r2SCAN+rVV10 gives YNi2(100) deposited on TaC(100) a work of interfacial separation of 2.94 J m⁻², a minimum atom–atom distance between film and substrate of 2.00 Å and a contact potential difference of 0.375 eV.